[rev-vdW-DF2] dissociation of adsorbed AlBrI2 into AlI2* and Br* on Al-terminated Al3Ti(110) (remark: this method missed its lab check): Ea from the adsorbed reactant = 0.09 eV, Ea,app (from the gas-phase reactant) = -2.28 eV
[rev-vdW-DF2] surface-bound AlH(hfacac) on Rh(111), hfac: hexafluoroacetylacetonate: Bader net charge Q_ads = 0.17 e, ΔΦ_ads at an area of 1.57 nm² per adsorbate = 0.06 eV, wavenumber of the stiffest harmonic adsorbate mode = 3039 cm⁻¹
[HSE06] baddeleyite (zirconium(IV) oxide), H–O complex (H_i–O_i), charge-state-specific ground-state geometry (remark: not checked against measurements): lowest principal value of the defect elastic dipole, q = -1, Fermi energy at the valence-band maximum (expansion positive) = 2.3 eV, middle eigenvalue of the elastic dipole tensor, charge state -1, EF at the valence band maximum (positive for lattice expansion) = 5.5 eV, largest principal elastic dipole component, q = -1, Fermi level referenced to and set at the VBM (positive sign for lattice dilation) = 8.2 eV
[r2SCAN+rVV10//rev-vdW-DF2] AlHI on Cu(111) (remark: the same calculation in rev-vdW-DF2 missed its lab check; an adsorbate has partly split): reaction energy for formation from Al(s) and HI(g) = -2.21 eV